Q: What does DFT (r2SCAN) give for Si(001) + 1 C + 2 F + 1 H − 1 Si (structure 401387)?
A: The energy change from the start is -8.22 eV.